r2SCAN shifted to the HSE06 gap run on La3As2O7Cl in P42/mnm, no. 136 finished: onset of direct absorption at 1 per μm = 4.81 eV, calculated onset above band gap = 0.47 eV, onset of direct absorption at 10 per μm = 5.04 eV, direct absorption at 589 nm = 0.00 per μm, efficiency of an ideal solar cell 0.5 μm thick by direct absorption = 0.0 %